Sc₂In₂YN₅ [R3m, rhombohedral]
functional: TASK
mh* (harmonic average over directions): 0.434 m_e

Cs₂Mg₃Zr₂S₈ [P1̄, triclinic]
functional: r2SCAN
remark: doubtful
mh* (harmonic average over directions): 1.827 m_e

Sr₂Mn₂OS₂F₂ [I4/mmm, tetragonal]
functional: r2SCAN
remark: doubtful
mh* (harmonic average over directions): 2.334 m_e

Cd₂Be₄SOTe₄ [C2, monoclinic]
functional: PBEsol
remark: doubtful
mh* (harmonic average over directions): 0.287 m_e

CsTlO₂ [R3̄m, rhombohedral]
functional: r2SCAN
remark: doubtful
mh* (harmonic average over directions): 1.174 m_e

MgZnHgCl₆ [Cm, monoclinic]
functional: LDA+U
remark: doubtful
mh* (harmonic average over directions): 1.029 m_e

Cs₂NaGaI₄ [P2/m, monoclinic]
functional: r2SCAN
mh* (harmonic average over directions): 1.124 m_e

Pb2CdSnSe4 [R3m]
functional: r2SCAN
mh* (harmonic average over directions): 0.251 m_e

NaMg4PAs2 [P4/mmm]
functional: r2SCAN
remark: doubtful
mh* (harmonic average over directions): 0.527 m_e

Ti₂Pt₂GeSi [P4̄m2, tetragonal]
functional: PBEsol
mh* (harmonic average over directions): 0.699 m_e
modulus of rigidity (Hill average): 69.30 GPa
E_Hill: 183.6 GPa
C11: 281.1 GPa
C12: 99.05 GPa

Li2Bi2O2SSe [P4mm]
functional: r2SCAN
mh* (harmonic average over directions): 0.784 m_e

scandium vanadate (ScVO₄) [Cmcm, orthorhombic]
functional: PBEsol
remark: doubtful
mh* (harmonic average over directions): 1.971 m_e

K₂CdSiO₄ [I4̄, tetragonal]
functional: r2SCAN+D3(BJ)-ATM
mh* (harmonic average over directions): 4.159 m_e

LiAgAl₂Se₄ [I4̄2m, tetragonal]
functional: mTASK
remark: doubtful
mh* (harmonic average over directions): 1.017 m_e

Ag₂HgGeSe₄ [I4̄2m, tetragonal]
functional: TASK
mh* (harmonic average over directions): 0.163 m_e

LiScAuGa [F-43m]
functional: r2SCAN
mh* (harmonic average over directions): 0.350 m_e